First-principles data

With HSE06@PBE, we obtain for the (010) surface plane of LiCaN [Pnma, #62] (film 5.4 angstroms in thickness) an electron affinity χ of 2.53 eV.